| Formula | Symmetry | Method | E_f [eV/atom] |
|---|---|---|---|
| GaIn3LuN5 | R3m | r2SCAN+rVV10 | -0.53 |